Computed values

| compound | symmetry | case | theory | remark | energy of O2's fragments side by side in RPBE [eV] |
|---|---|---|---|---|---|
| Rb2Ag2PdTe3 | P21/m | (001) surface | RPBE | on (001), next to Rb and Te | -1.27 |
| (221) Pt5Co3 surface | Cmmm | - | RPBE | on (221), next to Co and Pt | -2.61 |
| (001) Au4Pd6Ni11 surface | C2/m | - | RPBE | on (001), next to Au and Ni | -0.02 |
| (111) ZnPt2Co surface | P4/mmm | - | RPBE | on (111), next to Co, Pt and Zn | -2.90 |